compound, space group, functional, remark, energy of mixing from WInO4 and MoInO4 in the P21/c structure [meV/atom]
MoWIn2O8, P-1, PBEsol, doubtful, -12.53